LDA (VWN) gives ordered Na1.25Li0.75O (space group P-43m, #215) (remark: doubtful: it includes the strain energy of another functional's geometry) an enthalpy of mixing ΔH_mix from the Fm-3m end members Li2O and Na2O of 118.4 meV atom⁻¹.